Simulation summary

Q: What does GGA-PBE give for In3Au2CuSn6 in No. 164?
A: The density of states within about 0.4 eV of the Fermi level is 0.403 states/eV per atom.

Task: estimate the SevenNet-0+D3(BJ) (machine-learned potential) result for HfZrGeSiO8 in I-4.
Answer: elastic constant C44 79.16 GPa